Computed values

ordered W0.5Mo0.5O3 (P2_1) by PBEsol -> unit-cell parameter a 3.889 angstrom, b-axis length 7.524 angstrom, c-axis lattice parameter 7.638 angstrom, density 5.584 g/cc, mean distance to the closest neighbouring atom 1.786 angstrom, β angle of the conventional unit cell 90.05 °
In2AlGaS6 (R3), point defect Sn_In (site 1 of 2), 1 out of 6 by PBEsol -> unit-cell parameter a 6.348 angstrom, c-axis lattice parameter 16.97 angstrom, doped-site bond distance d_avg, averaged over the 6 nearest neighbours 2.664 angstrom, lattice volume change on a per-atom basis 0.819 %
Zr2FeCo3 (R-3m), point defect Na_Zr, Na doping level: 12.5% by PBE -> unit-cell parameter a 4.980 angstrom, c-axis lattice parameter 11.73 angstrom, doped-site bond distance d_avg, averaged over the 16 nearest neighbours 2.919 angstrom, lattice volume change on a per-atom basis 0.218 %
CoNiO2 (R-3m), point defect Cl_O, 1 out of 14 by PBE -> unit-cell parameter a 2.967 angstrom, c-axis lattice parameter 15.19 angstrom, doped-site bond distance d_avg, averaged over the 6 nearest neighbours 2.353 angstrom, lattice volume change on a per-atom basis 4.160 %
Sn2PtSSe5 (Cm) by rev-vdW-DF2 -> unit-cell parameter a 13.84 angstrom, b-axis length 3.784 angstrom, c-axis lattice parameter 8.772 angstrom, density 6.400 g/cc, mean distance to the closest neighbouring atom 2.586 angstrom, β angle of the conventional unit cell 103.9 °
ordered Si0.625Ge0.375 (P-43m) by r²SCAN -> unit-cell parameter a 5.516 angstrom
ZrSSe (R3m) by PBE+D3(BJ) -> unit-cell parameter a 3.595 angstrom, c-axis lattice parameter 18.43 angstrom, density 4.885 g/cc, mean distance to the closest neighbouring atom 2.613 angstrom, average interlayer distance d 6.143 angstrom
Ti2CSi (Pmn2_1) by PBE -> unit-cell parameter a 2.982 angstrom, b-axis length 6.823 angstrom, c-axis lattice parameter 4.865 angstrom, density 4.559 g/cc, mean distance to the closest neighbouring atom 2.186 angstrom, smallest interatomic separation 2.175 angstrom